{"compound": "4H-SiC", "space_group": "P63mc", "system": "Zn_Si, 4H polytype, hexagonal (h) Si site, charge -2", "method": "HSE06", "remark": "from a small supercell, whose images affect the defect strongly", "minimum principal value of the onsite force-constant tensor Φii of the zinc atom [eV/Å²]": 13.1, "on-site IFC of Zn (intermediate axis) [eV/Å²]": 13.7, "Zn self-force constant along the stiffest principal axis [eV/Å²]": 13.7}